LDA gives a bilayer of GaSe-type Ga2SSe (Se-Ga-Ga-S from the bottom) on HfS2 in AbC CbbC stacking (sites lettered from the bottom, anions in capitals, strained to a common lattice) (remark: not checked against measurements) an energy relative to AbC AccA stacking of 59.95 meV per unit cell, a distance from the top atomic plane of the lower layer to the bottom atomic plane of the upper layer of 3.549 Å and an electrostatic potential difference (vacuum above minus vacuum below) of -13.2 mV.
rev-vdW-DF2 predicts that monolayer AlSe (GaSe type) on monolayer SnS2, antiparallel-stacked, AbC BaaB (sites lettered from the bottom, anions in capitals, strained to a common lattice) (remark: not checked against measurements; sensitive to the choice of valence shells) has an energy relative to AbC AccA stacking of 7.20 meV per unit cell and a distance from the top atomic plane of the lower layer to the bottom atomic plane of the upper layer of 3.117 Å.
rev-vdW-DF2 predicts that a bilayer of GaSe-type GaInS2 (S-Ga-In-S from the bottom) on SnSe2 in AbC BaaB stacking (sites lettered from the bottom, anions in capitals, strained to a common lattice) (remark: not checked against measurements; sensitive to the choice of valence shells) has an energy relative to AbC AccA stacking of -0.19 meV per unit cell and a distance from the top atomic plane of the lower layer to the bottom atomic plane of the upper layer of 3.055 Å.
LDA predicts that a bilayer of GaSe-type Ga2SSe (Se-Ga-Ga-S from the bottom) on SnS2 midway between AbC AccA and AbC BaaB stacking (sites lettered from the bottom, anions in capitals, strained to a common lattice) (remark: not checked against measurements) has an energy relative to AbC AccA stacking of 21.56 meV per unit cell, a distance from the top atomic plane of the lower layer to the bottom atomic plane of the upper layer of 3.115 Å and an electrostatic potential difference (vacuum above minus vacuum below) of -132.7 mV.